{"compound": "clean tetragonal W₂N(001) with a β-Mo₂N-type structure", "system": "reaction MoCl5 → MoCl3* + Cl* + Cl* (in which further bonds part too), 1.46 nm² cell, gas at 10 Pa", "method": "transition-state theory on r2SCAN+rVV10", "remark": "this method missed its lab check on sticking probabilities; other bonds change too; the product can fall back, so it assumes a further step that takes 1 s; the slab has a lower form", "log10 of the net rate per site in s⁻¹ at 150 °C, for this reaction in the absence of competing ones": 3.6, "log10 of the net rate per site in s⁻¹ at 250 °C, for this reaction in the absence of competing ones": 3.1, "log10 of the net rate per site in s⁻¹ at 350 °C, for this reaction in the absence of competing ones": 2.7, "log10 of the net rate per site in s⁻¹ at 450 °C, for this reaction in the absence of competing ones": 2.4}
{"compound": "wurtzite-type CoO(0001) surface with a bridging OH coverage of 5.7 nm⁻² (model of the native oxide of Co)", "system": "reaction O-H* + HfCl4 → O-HfCl3* + HCl at a full inhibitor layer of 3-hexyne (bound by hexyne + H* → C6H11*; 2.8 per nm²), 1.40 nm² cell, gas at 10 Pa", "method": "transition-state theory on rev-vdW-DF2//r2SCAN+rVV10", "remark": "not checked against measurements; from a constrained structure, not a true saddle; the separated products may be too high; the true top may be higher; this method nearly closes the oxide's gap; with estimated vibrations", "log10 of the net rate per site in s⁻¹ at 150 °C, for this reaction in the absence of competing ones": -8.1, "log10 of the net rate per site in s⁻¹ at 250 °C, for this reaction in the absence of competing ones": -6.7, "log10 of the net rate per site in s⁻¹ at 350 °C, for this reaction in the absence of competing ones": -5.8}